## MgZnGe$_2$O$_6$ in Cm, no. 8
GGA-PBE results
remark: doubtful: it includes the strain energy of another functional's geometry
energy of mixing from MgGeO3 and ZnGeO3 in the Cm structure: 9.359 meV/atom